DFT results

zinc-blende CdTe (F-43m), vacancy of Cd, net spin 0 μB at charge 0 and 1 μB at charge -1 by HISS (remark: one charge is never the lowest (negative U)) → configuration coordinate displacement ΔQ for the 0/-1 transition 20.53 amu^½ Å, max. atomic displacement, 0/-1 1.12 Å
Si2N2O (#36), Co replacing Si, spin state with total moment 6 μB for defect charge +1 and 5 μB for defect charge 0 by hybrid DFT (HSE06) → configuration coordinate displacement ΔQ for the +1/0 transition 1.54 amu^½ Å, max. atomic displacement, +1/0 0.16 Å
O vacancy near the interface of nitrided SiO2 on 4H-SiC(11-20), site in the amorphous SiO2 film, 4.6 Å off interface 1, CN = 2 (Si) by hybrid DFT (HSE06) (remark: one site in one model; one charge is only metastable; this method missed its lab check; includes rebonding) → configuration coordinate displacement ΔQ for the +2/0 transition 17.9 amu^½ Å
diamond cubic Si (Fd-3m), Bi on Si's site next to Bi on Si's site, net spin 0 μB at charge +2 and 1 μB at charge +1 by DD-r²SCAN (remark: one charge is never the lowest (negative U); the pair isn't bound at some charges) → configuration coordinate displacement ΔQ for the +2/+1 transition 0.67 amu^½ Å, max. atomic displacement, +2/+1 0.04 Å
zinc-blende GaAs, Cu–H defect pair (Cu_Ga–H_i), spin state with total moment 1 μB for defect charge 0 and 0 μB for defect charge -1 by HISS → configuration coordinate displacement ΔQ for the 0/-1 transition 2.06 amu^½ Å, max. atomic displacement, 0/-1 0.08 Å
anatase TiO2 (I41/amd), Sc on Ti's site, net spin 0 μB at charge +1 and 1 μB at charge 0 by DFT (r2SCAN) (remark: the same atoms are lower as another defect; the spin is unsure; may be a broken-symmetry spin state) → configuration coordinate displacement ΔQ for the +1/0 transition 2.10 amu^½ Å, max. atomic displacement, +1/0 0.16 Å
near-interfacial nitrogen vacancy in the Al2SiO5/GaN(0001) system, 3.5-Å depth in GaN relative to interface 2, (000-1) (N-polar) GaN face adjoining Al2SiO5, bonded to 4 Ga atoms by hybrid DFT (HSE06) (remark: one site in one model; not converged with the cell's size; an unsure charge correction; this method missed its lab check; includes rebonding) → configuration coordinate displacement ΔQ for the +3/+1 transition 9.0 amu^½ Å
monoclinic HfO2 (#14), Sr–vacancy defect pair (Sr_Hf–V_O), 3-coordinate O site, mean O–Hf bond length 2.08 Å, spin-only moments 0 μB (charge +2) and 1 μB (charge +1), charge +1 in a higher-lying local minimum by DFT (r2SCAN) (remark: one charge is never the lowest (negative U)) → configuration coordinate displacement ΔQ for the +2/+1 transition 3.52 amu^½ Å, max. atomic displacement, +2/+1 0.29 Å